[r2SCAN+rVV10, for the best-conducting or the mean polarisation] InNbS2 (P-6m2): energy of the lowest plasmon for the best-conducting or the mean polarisation = 19.69 eV
[r2SCAN, for the best-conducting or the mean polarisation] Rh2Th3B2N3 (I4/mmm) (remark: above a zero of ε1 at 1.36 eV that is too damped to count): energy of the lowest plasmon for the best-conducting or the mean polarisation = 15.06 eV